Computed values

HSEsol predicts that a (10-11) slab of CaHfO3 [R-3] (9.1 Å thick film) has a computed band-gap energy of 4.92 eV.
r2SCAN meta-GGA predicts that ordered Cs1.5Rb0.5NiBi2 [Amm2] has a computed band-gap energy of 0.31 eV.